Calculated properties

We ran r²SCAN on LiLu3Co2C3 (space group Cccm) and found that its formation enthalpy is -0.28 eV per atom. When Nb2Ru3Ge2 (space group R3m) is calculated with GGA-PBE, the formation enthalpy is -0.39 eV per atom. When LaPt3 (space group Pm-3m) is calculated with GGA-PBE, the formation enthalpy is -0.82 eV per atom. When HfTi2Cr3Ge3 (space group P2_1/c) is calculated with r²SCAN, the formation enthalpy is -0.46 eV per atom.